Computed values

Crystal, Space group, Method, Volume [Å³ per atom]
Mo2CaLi2N4, "R-3m, rhombohedral", r2SCAN meta-GGA, 9.8